Simulation summary

Task: estimate the r2SCAN meta-GGA result for an In atom (bonded to 5 O; 2.64 Å from the defect) at interstitial H (charge -1; as a hydroxyl; nearest metals Zn at 2.2 Å, In at 2.3 Å, In at 2.4 Å, In at 2.6 Å and Zn at 2.7 Å) in amorphous indium zinc oxide with an atomic In:Zn ratio of 2:1 (remark: not checked against measurements; a learned potential made the glass; it may ionize in a larger cell; metals trap two of the electrons, and in HSE06 such forms are almost never as stable as charge +1; includes a lasting rearrangement of the glass; without the cell's charged background, about 0.2 eV higher per unit of positive charge; with the core hole its sign may differ).
Answer: initial-state indium 1s core-electron binding energy minus its mean value in the film without defects 0.10 eV and In 1s binding energy shift in the initial-state approximation, relative to the same atom without the defect -0.05 eV

Task: estimate the PBEsol + Landauer transport result for Mo impurity at the bcc W Σ9 (114)[1-10] symmetric tilt GB (sitting substitutionally on W positions, solute excess counted as 4.69 solute atoms per nm²) (remark: the same calculation in r2SCAN missed its lab check on pure metals' clean boundaries; may not be converged).
Answer: additional specific resistance due to the solute 0.040 fΩ m², specific resistance 1.26 fΩ m², mean probability of electron backscattering at the interface 54.6 % and G/A (Landauer) 0.4325 ×10¹⁵ S/m²

Task: estimate the r2SCAN ΔSCF on r2SCAN+rVV10 geometries result for a Cl atom (bonded to 3 Co of the surface; one of 3 alike) of reacted PCl3 (split into P (on Co) and 3 × Cl (on Co)) on pristine Co(0001) (adsorbate coverage of 1.19 per nm²) (remark: not checked against measurements; other products may be lower).
Answer: Cl 2p3/2 binding energy shift relative to Cl bonded to P in gas-phase PCl3 (work function of the adsorbate-free surface added) -2.80 eV, Cl 2p3/2 BE shift, initial-state part (adsorbate-free surface WF added, reference: Cl bonded to P in gas-phase PCl3) 0.11 eV and electronic relaxation part of the work-function-corrected chlorine 2p3/2 XPS shift vs. Cl attached to P in PCl3 vapour (Φ of the adsorbate-free surface added) -2.91 eV

Task: estimate the DD-r2SCAN result for the vacancy–W complex (Vac(Hf)–W(Hf)) in monoclinic HfO2 (spin-polarized, total moment 1 μB at charge state +1 and 0 μB at charge state 0, not the lowest-energy structure but a metastable one at charge state 0) (remark: one charge is never the lowest (negative U); from an extrapolated curve; such barriers missed their lab check, and real ones can be far lower).
Answer: classical electron trapping barrier from configuration-coordinate potential energy curves, defect charge +1 before capture 1.93 eV

Q: What does r2SCAN ΔSCF on r2SCAN+rVV10 geometries give for a C atom (in C16H40N4Ta, which has no bond to the surface; bonded to 2 H, N and C; one of 6 alike) of reacted Ta(NtBu)(NEt2)3 (turned into C16H40N4Ta (with H from the slab, with no bond to the surface)) on Ru(0001) slab with H adatoms in threefold fcc sites at full monolayer coverage (adsorbate coverage of 0.63 per nm²) (remark: its lab check passed, but had no case like this; other products may be lower; the hole is probably overscreened in this small cell; a charge-transfer final state, so the main line may lie higher)?
A: The C 1s core-level binding energy relative to EF (calibrated against one experimental peak) is 287.04 eV.

Q: What does DD-RSH-CAM give for Ru at an interstitial site (Ru(i)) in GeAsSe [No. 52] (remark: the guest may have taken a host atom's site)?
A: The closest ruthenium–germanium distance, charge state -2 is 2.31 Å.

Task: estimate the r2SCAN meta-GGA result for K diffusing by the vacancy mechanism in TaN [No. 189] (replacing tantalum, with a tantalum-site vacancy as its partner) (remark: not checked against measurements; may not be converged with the cell's size).
Answer: impurity–vacancy binding energy (positive if attractive) 1.12 eV

Task: estimate the ωB97X-D3(BJ) result for the ligand redistribution TaH(CH3O)4(g) + BH3(g) → TaH2(CH3O)3(g) + BH2OCH3(g).
Answer: molar reaction entropy ΔrS at T = 298 K and p = 1 bar 26.1 J/(mol K) and ZPE correction to ΔH_rxn 7.4 kJ/mol

Q: What does transition-state theory with Eckart tunneling on ωB97M-V//ωB97X-D3(BJ) (ωB97X-V for some structures) give for the gas-phase ligand exchange W((CH3)3CN)2(N(CH3)2)2 + AlH3 → WH((CH3)3CN)2(N(CH3)2) + AlH2(N(CH3)2) (remark: not checked against measurements; in ωB97M-V at 300 °C it's limited by collisions, so only an upper bound; overstated, as the saddle lies below the reactants; the pair may be trapped as a complex)?
A: The log10(k∞/cm³ molecule⁻¹ s⁻¹) at 100 °C is -9.4, the log10(k∞/cm³ molecule⁻¹ s⁻¹) at 200 °C is -9.3, the log10(k∞/cm³ molecule⁻¹ s⁻¹) at 300 °C is -9.3 and the log10(k∞/cm³ molecule⁻¹ s⁻¹) at 400 °C is -9.3.

Task: estimate the r2SCAN molecular dynamics result for the recoil ejection of AlBr2 from the surface of (111) surface of aluminum, initially bare, with 7.3 bromine atoms added per square nanometer (3.434 eV kick of the AlBr2 group as a whole away from the surface along its normal, attached through 2 Al-Br bonds, Al 1.27 Å below the topmost atom, 0.83 nm² cell at 0 K, one trajectory, fragment = kicked atoms with any co-departing ligands, minus dropped ones).
Answer: peak force opposing the fragment's departure 2.54 eV/Å and rise of the leaving fragment at the point of greatest force pulling it back 1.29 Å

Task: estimate the RPBE on r2SCAN geometries result for Pd diffusing by the vacancy mechanism in Ti2N [No. 136] (replacing titanium, with a titanium-site vacancy as its partner) (remark: not checked against measurements).
Answer: impurity–vacancy binding energy (positive if attractive) 0.52 eV

Q: What does rev-vdW-DF2 give for the reaction AlH(acac)* → Al(acac)* + H* on Al-terminated Ni2Al3(10-11) (acac: acetylacetonate) (remark: an earlier saddle may be higher)?
A: The d(Al–H) at the transition state for the bond being cleaved is 3.44 Å, the magnitude of the TS imaginary frequency with the slab atoms held fixed is 286 cm-1, the Bader charge on the adsorbate in the transition state (net) is -2.34 e and the change in forward activation energy on including zero-point energy is -0.07 eV.

Q: What does r2SCAN on HSE06 geometries give for Al-site vanadium in wurtzite AlN [No. 186] (charge +1, spin 1/2, about Cs symmetry, nucleus: Al with 4 N at 1.87 to 1.92 Å, 3.14 Å from the atom with the most spin, mean of 2 alike) (remark: sensitive to the k-mesh)?
A: The aluminum-27 nuclear quadrupole coupling eQV_zz/h is 4.03 MHz and the spin-up minus spin-down electron count in the atom's Voronoi cell is 0.004 electrons.

Task: estimate the r2SCAN + transition-state theory with a kT/h prefactor result for a near-interface O vacancy in HfO2/SiO2/strained Si0.75Ge0.25(001) (in-plane lattice constant of Si) (0.3 Å into the Si0.75Ge0.25 from interface 1, the upper (001) face of Si0.75Ge0.25 against SiO2, total charge 0, reaction: Si-Si + H2 → Si-H + H-Si) (remark: one path at one site in one model; not checked against measurements).
Answer: log10 kf (kf in s⁻¹, ZPE-corrected) at 125 °C -16.6, log10 kf (kf in s⁻¹, ZPE-corrected) at 400 °C -4.3, common logarithm of the zero-point-corrected back-reaction rate in s⁻¹ at 125 °C -5.6 and common logarithm of the zero-point-corrected back-reaction rate in s⁻¹ at 400 °C 2.2

Task: estimate the LAK on r2SCAN geometries result for an O atom (bonded to 2 Ga and 1 Zn; 3.90 Å from the defect) at an O vacancy holding one H (charge +1; as H on metal; the missing O was bonded to 2 Ga and 1 Zn; nearest metals Zn at 1.9 Å, Ga at 2.0 Å, Ga at 3.1 Å, Zn at 3.3 Å and Zn at 3.5 Å) in amorphous Ga-Zn oxide (Ga:Zn = 1:1) (remark: such values missed their lab check; a learned potential made the glass).
Answer: ¹⁷O quadrupolar coupling constant C_Q 4.61 MHz

Task: estimate the rev-vdW-DF2 result for a bilayer of HfSSe (Se-Hf-S from the bottom) on HfSSe (S-Hf-Se from the bottom) in AbC BcA stacking (stacking order: bottom → top, anions: uppercase) (remark: not checked against measurements; sensitive to the choice of valence shells).
Answer: bilayer energy minus that of the AbC AbC stacking sequence 28.97 meV per unit cell and van der Waals gap (distance between facing atomic planes) 3.193 Å

Q: What does rev-vdW-DF2 give for the band of the bend of OH bonded to Ga (one mode per cell) at the reacting site after the step O-SnMe3* + H2O → O-SnMe2(OH)* + CH4 (earlier: SnMe4 binds at O-H and loses Me as CH4) on a-InGaZnO4 with 6.9 surface OH sites per nm² (1.2 nm² surface cell) (remark: not checked against measurements; one small patch, and a learned potential made the glass; the product may have lower forms)?
A: The IR intensity per cell from the dynamic dipole normal to the surface is 4.8 km/mol.

Task: estimate the r2SCAN meta-GGA result for an Ga atom inserted into amorphous LaAlO3 (q = +1, EF = Eg/2 above the VBM, average of the lowest-energy sites of all cells) (remark: not checked against measurements; a learned potential made the glass).
Answer: formation energy in the Ga-rich limit (bulk Ga reference) 0.59 eV and E_sol vs. isolated Ga atom -2.24 eV

Q: What does r2SCAN on HSE06 geometries give for B on Si's site next to Si on Hf's site in HfSiO4 [I41/amd] (charge 0, spin 1/2, about C1 symmetry, nucleus: B with 3 O at 1.38 to 1.39 Å, part of the defect, 3.07 Å from the atom with the most spin) (remark: a lower, rearranged state exists)?
A: The CQ(¹¹B) is 3.43 MHz and the spin-up minus spin-down electron count in the atom's Voronoi cell is 0.000 electrons.

Q: What does ωB97M-V//ωB97X-D3(BJ) give for the bimolecular gas-phase insertion step SiHCl + SiHCl3 → SiH2ClSiCl3?
A: The Eckart tunneling coefficient of the highest-lying transition state at 100 °C is 1, the Eckart tunneling coefficient of the highest-lying transition state at 200 °C is 1, the Eckart tunneling coefficient of the highest-lying transition state at 300 °C is 1 and the Eckart tunneling coefficient of the highest-lying transition state at 400 °C is 1.

Q: What does ωB97M-V/SMD//B3LYP-D4 give for the aqueous cleavage of the Sc-N bond of Sc(OH)2(H2O)-NHSc(OH)2(H2O) (a cluster model of ScN) by H2O2 (keeping its O-O bond) (3 further explicit waters, etchant at 1 mol/L, a path on which the metal first binds the new group) (remark: this method missed its lab check; includes the metal's uptake of water; the metal may hold too few waters; forms with a further bridge, which can be much lower, were left out)?
A: The reactant complex (RC) electronic energy relative to infinitely separated reactants is -156.6 kJ/mol, the E_elec rel. to isolated reactants (TS1, Sc-O formation/H transfer) is -127.5 kJ/mol, the ΔEel of the intermediate vs. separated reactants (scissile bond intact, new non-aqua ligand on the metal) is -163.9 kJ/mol, the E_elec(TS2, Sc–N breaking and H transfer) − E_elec(separated reactants) is -113.6 kJ/mol and the relative electronic energy of the product complex (separated reactants set to zero) is -217.0 kJ/mol.

Task: estimate the HSE06 hybrid DFT result for N on O's site next to N on O's site in HfZrO4 [Pc] (polar orthorhombic phase, Hf and Zr in alternate (001) planes, charge -1, spin 1/2, on the O site with 2 Hf and 1 Zr at a mean 2.11 Å and the O site with 2 Hf and 2 Zr at a mean 2.19 Å, about C1 symmetry, nucleus: N with 2 Zr at 2.09 to 2.20 Å and 2 Hf at 2.11 to 2.18 Å, part of the defect, 2.84 Å from the atom with the most spin) (remark: this charge is never the stable one).
Answer: spin-up minus spin-down p occupation in the atom's PAW sphere 0.045 electrons

Q: What does PBE0-D3(BJ)/SMD//B3LYP-D4 give for low-k OSG Si-C hydrolysis (aqueous, ethylenediamine-assisted, cluster model Si(OSiH3)2(OH)-CH3) (associative attack at 1 molar etchant, with 3 more water molecules included explicitly) (remark: this method missed its lab check)?
A: The ΔG(separated reactants → reactant complex) at 25 °C is 5.4 kJ/mol, the Gibbs free energy of the first transition state (Si-O bond formation and H transfer) relative to the separated reactants at 25 °C is 57.8 kJ/mol, the ΔG of the adduct intermediate with respect to the separate reactants at 25 °C is 47.2 kJ/mol, the Gibbs energy at 25 °C of the second transition state, where the Si–C bond is cleaved and hydrogen is transferred, referenced to infinitely separated reactants is 151.4 kJ/mol and the relative Gibbs energy of the post-reaction complex (25 °C, separated reactants as zero) is -86.9 kJ/mol.

Q: What does r2SCAN+rVV10 give for a BaTiO3–BaZrO3 perovskite superlattice with (111) orientation (1 and 1 cation planes in turn, stress-free, space group Fm-3m) (remark: not checked against measurements)?
A: The maximum atomic displacement of O relative to its ideal position is 0.06 Å.

Task: estimate the binary-encounter-Bethe (BEB) theory on G0W0 levels//ωB97X-D3(BJ) result for gaseous Sr(OH) (name: hydroxostrontium) (remark: not checked against measurements).
Answer: total cross section for ionization by electron impact at 8 eV 2.07 Å², total cross section for ionization by electron impact at 10 eV 3.13 Å², total cross section for ionization by electron impact at 12 eV 4.16 Å², total cross section for ionization by electron impact at 15 eV 5.27 Å², total cross section for ionization by electron impact at 20 eV 6.48 Å² and total cross section for ionization by electron impact at 30 eV 7.44 Å²

Q: What does B2GP-PLYP-D3(BJ)//ωB97X-D3(BJ) give for the gas-phase dissociative ionization e⁻ + Cu(nacnac)(NCMe) → Cu(NCMe)⁺ + nacnac + 2 e⁻ (NCMe: acetonitrile, nacnac: N,N'-dimethyl-2,4-pentanediiminato) (remark: not checked against measurements; spin-contaminated)?
A: The reaction threshold energy from thermochemistry at 0 K is 9.98 eV.

Task: estimate the G0W0@ωB97X-D3(BJ)//ωB97X-D3(BJ) result for gaseous CoCp(PF3) (name: (cyclopentadienyl)(trifluorophosphine)cobalt) (remark: not checked against measurements).
Answer: ionization energy of occupied level 1, counted from the highest, degenerate levels grouped 7.8 eV, ionization energy of occupied level 2, counted from the highest, degenerate levels grouped 7.8 eV, ionization energy of occupied level 3, counted from the highest, degenerate levels grouped 8.0 eV, ionization energy of occupied level 4, counted from the highest, degenerate levels grouped 8.1 eV, ionization energy of occupied level 5, counted from the highest, degenerate levels grouped 8.7 eV and ionization energy of occupied level 6, counted from the highest, degenerate levels grouped 8.7 eV

Q: What does rev-vdW-DF2 give for an ordered monolayer of the alkyne C12H5F17 (R-C≡CH → RCC* + ½ H2, R = 1H,1H,2H,2H-perfluorodecyl) on pristine Cu(100) (2.25 molecules/nm², 1 per cell) (remark: this kind of calculation missed its lab check; such tilts were far too large)?
A: The angle between the chain axis and the surface normal is 58 deg.

Task: estimate the BEEF-vdW on rev-vdW-DF2 geometries result for an ordered monolayer of the phosphonic acid C6H7O3P (R-PO(OH)2 → RPO3H* + ½ H2, R = phenyl) on bare WC(0001), ending in W (3.42 molecules/nm², 1 per cell) (remark: this kind of calculation missed its lab check; such changes were mostly too negative).
Answer: coating-induced work function change -2.65 eV

Task: estimate the rev-vdW-DF2 result for an ordered monolayer of the carboxylic acid C7H5F9O2 (R-COOH → RCOO* + ½ H2, R = 1H,1H,2H,2H-perfluorohexyl) on bare Mo(110) (remark: not checked against measurements; a small difference, which magnifies errors; at one density or more, a carboxylate has bent over, and binds through its carbon too).
Answer: energy change per molecule added on taking the packing density from 2.38 to 2.86 per nm² (negative if energy is released) -2.3 eV and energy change per molecule added on taking the packing density from 2.86 to 3.58 per nm² (negative if energy is released) -2.8 eV

Task: estimate the PBEsol on HSE06 geometries result for the Na–B complex (Na(Mg)–B(Mg)) in rock-salt MgO (charge +1, spin 1/2, about C1 symmetry, nucleus: O with 5 Mg at 2.02 to 2.06 Å, 3.14 Å from the atom with the most spin).
Answer: isotropic part of the ¹⁷O hyperfine tensor -2.56 MHz, axial component of the ¹⁷O hyperfine tensor, (A∥ − A_iso)/2 -8.33 MHz, ¹⁷O CQ 0.77 MHz and spin-up minus spin-down electron count in the atom's Voronoi cell 0.054 electrons

Q: What does optB88-vdW//rev-vdW-DF2 give for the reaction CH2CHCH2* → CH2CHCH* + H* on Ni/Si-terminated NiSi(010) (axes b < a < c) (remark: the same calculation in rev-vdW-DF2 missed its lab check)?
A: The forward barrier Ea,fwd, referenced to the adsorbed reactant is 0.76 eV.